At the HSE level, calcium-site samarium in Ca2Al2Sn2O9 (Pbcn, no. 60) (remark: further charges may be stable; 4f levels left out) shows a transition level above valence band (+1/0) of 4.78 eV and a transition level below conduction band (+1/0) of 0.06 eV.
At the HSE level, the aluminum–vacancy complex (Al_Si–Vac_N) in sinoite (disilicon dinitride oxide) (remark: Al_Si–v_N(+2) can rearrange into a lower defect; Al_Si–v_N can rearrange into a lower defect) shows a transition level above valence band (+2/0) of 0.96 eV and a transition level below conduction band (+2/0) of 5.65 eV.
According to r²SCAN+rVV10 with HSE06 band edges, selenium-site fluorine in calcium selenogallate (CaGa2Se4) (I422, no. 97) (remark: further charges may be stable) has a transition level above valence band (+1/-1) of 1.59 eV and a transition level below conduction band (+1/-1) of 1.03 eV.
At the DD-RSH-CAM level, S on W's site in 2H-WS2 (P63/mmc) shows a transition level above valence band (0/-1) of 0.99 eV and a transition level below conduction band (0/-1) of 0.72 eV.